r2SCAN+rVV10 predicts that tetragonal SnO₂(100) with a cubic PbS(100) overlayer has a work of separation W_sep of 0.391 J/m², a shortest nearest-neighbour distance across the interface of 2.59 Å and an interface dipole potential step ΔV of -1.02 eV.
r2SCAN+rVV10 predicts that P-3m1 La2O3(0001) on P42/mnm MnF2(100) has a work of separation W_sep of 1.04 J/m², a shortest nearest-neighbour distance across the interface of 2.01 Å and an interface dipole potential step ΔV of -1.54 eV.
DFT (r2SCAN) gives the Sc/InAlP₂(001) contact an interfacial energy γ of -2.62 J/m².
r2SCAN+rVV10 gives monoclinic As₂Se₃(010) with a CsCl-type ThTe(110) overlayer (remark: this method failed a lab check: work of separation) a work of separation W_sep of 2.48 J/m².
r2SCAN+rVV10 gives C2/m CuAl(11-2) on F-43m CdSe(110) a shortest nearest-neighbour distance across the interface of 2.40 Å and an interface dipole potential step ΔV of -0.338 eV.
r2SCAN+rVV10 with HSE06 band edges predicts that Pna21 ZnCl2(010) on Pm-3m BaSnO3(110) has a VBM of ZnCl₂ relative to BaSnO₃ of -0.565 eV and a CBM of ZnCl₂ relative to BaSnO₃ of 2.42 eV.
r2SCAN+rVV10 gives rhombohedral RbLuS₂(10-14) with a rhombohedral NiS(11-20) overlayer (remark: this method failed a lab check: work of separation) a work of separation W_sep of 0.575 J/m².
r2SCAN+rVV10 gives orthorhombic AlInN₂(100) [wurtzite (11-20)] with a tetragonal HfSiS(001) overlayer a shortest nearest-neighbour distance across the interface of 2.81 Å and an interface dipole potential step ΔV of -0.130 eV.